Simulation summary

According to PBEsol, Ba2TiMnO6 (Fm-3m) (remark: not the ground state) has a Hill-averaged shear modulus GH of 116.8 GPa, a Hill-averaged Young's modulus of 288.3 GPa, an elastic stiffness coefficient c11 of 312.0 GPa, an elastic stiffness coefficient c12 of 115.5 GPa, an elastic stiffness coefficient c44 of 131.1 GPa and a highest spin magnetic moment among all atomic sites of 2.436 μB.

According to PET-OMAD-S (machine-learned potential), Zr4V2CN5 (P3m1) has a Hill-averaged shear modulus GH of 124.8 GPa, a Hill-averaged Young's modulus of 319.4 GPa, an elastic stiffness coefficient c11 of 436.5 GPa, an elastic stiffness coefficient c12 of 150.2 GPa, an elastic stiffness coefficient c13 of 131.1 GPa and an elastic stiffness coefficient c33 of 479.0 GPa.

According to PBEsol, LiSr2CuO4 (P4/mmm) has a Hill-averaged shear modulus GH of 57.03 GPa, a Hill-averaged Young's modulus of 144.2 GPa, an elastic stiffness coefficient c11 of 240.2 GPa, an elastic stiffness coefficient c12 of 46.53 GPa and an elastic stiffness coefficient c13 of 41.33 GPa.

At the SevenNet-l3i5 (machine-learned potential) level, ZnSnCl6 (R-3) shows a Hill-averaged shear modulus GH of 13.08 GPa, a Hill-averaged Young's modulus of 34.12 GPa, an elastic stiffness coefficient c11 of 43.19 GPa, an elastic stiffness coefficient c12 of 16.34 GPa, an elastic stiffness coefficient c13 of 21.63 GPa and an elastic stiffness coefficient c33 of 62.35 GPa.